compound	symmetry	theory	result
Sn<sub>2</sub>Si<sub>3</sub>Ge<sub>5</sub>	P3m1	PBE	density ρ 4.543 g/cm3; mean nearest-neighbour distance 2.494 Å; lattice parameter a 4.122 Å; unit-cell edge length c 17.01 Å; mean Ge–neighbor distance (4 nearest neighbors) 2.536 Å
Al5GaP2As3Sb	Cm	r2SCAN	density ρ 3.686 g/cm3; mean nearest-neighbour distance 2.426 Å; lattice parameter a 14.92 Å; b-axis lattice constant 4.011 Å; unit-cell edge length c 9.601 Å; lattice angle β of the conventional cell 105.9 °